Computed values

crystal & space group & functional & result \\
\hline
rhombohedral Bi2 C1 Zr2 & R$\bar{3}$m & r2SCAN+rVV10 & Zr 4d orbital occupancy per atom 2.9; C 2p orbital occupancy per atom 3.3; C 2p-band center vs. E$_{F}$ (occupied states) -3.53 eV; Bi 6s orbital occupancy per atom 1.9; Bi 6s-band center vs. E$_{F}$ (occupied states) -10.90 eV; Bi 6p orbital occupancy per atom 3.2 \\
Y5Ni2As & I4/mcm & DFT (r2SCAN) & Y 4d orbital occupancy per atom 2.1; Y 4d-band center vs. E$_{F}$ (occupied states) -1.78 eV; Ni 3d orbital occupancy per atom 8.8; Ni 3d-band center vs. E$_{F}$ (occupied states) -1.97 eV; As 4s orbital occupancy per atom 1.6; As 4s-band center vs. E$_{F}$ (occupied states) -11.16 eV \\
Mn4Se3S2 & C2/m & DFT (r2SCAN) & Mn 3d orbital occupancy per atom 5.3; Mn 3d-band center vs. E$_{F}$ (occupied states) -3.51 eV; Se 4p orbital occupancy per atom 4.9; Se 4p-band center vs. E$_{F}$ (occupied states) -3.40 eV; S 3p orbital occupancy per atom 4.9; S 3p-band center vs. E$_{F}$ (occupied states) -3.41 eV \\
rhombohedral K4 La3 Sc1 Te8 & R$\bar{3}$m & r2SCAN+rVV10 & K 3p orbital occupancy per atom 6.0; centroid of the occupied K 3p PDOS (E$_{VBM}$ = 0) -13.54 eV; La 5d orbital occupancy per atom 1.8; La 4f orbital occupancy per atom 0.2; centroid of the occupied La 4f PDOS (E$_{VBM}$ = 0) -0.81 eV; Sc 3d orbital occupancy per atom 1.6 \\